DFT results

With HSE06 hybrid DFT, we obtain for (V_O + F) near the interface of amorphous SiO$_{2}$ with overlying monoclinic HfO$_{2}$(001) (6.2 Å into the a-SiO$_{2}$ from interface 1) (remark: one site in one model; this method missed its lab check) an isotropic HFCC (29Si) of the atom with the largest spin population, charge state 0 of -1148.6 MHz.
With RPBE on r2SCAN+rVV10 geometries, we obtain for a shorted capacitor of wurtzite Al0.67Sc0.33N (0001) between Mo(110) electrodes (8 cation planes thick, ordered alloy with zigzag chains of the rarer cation, bcc Mo strained to fit the film, single domain, with 1/3 F added for each outermost cation at its top interface) (remark: not checked against measurements; an interface reacted) a change in mean electron barrier of both interfaces on polarization reversal (P$_{up}$ − P$_{down}$) of -0.04 eV and an energy difference between the two polarisation directions (upward minus downward) of -0.29 J m-2.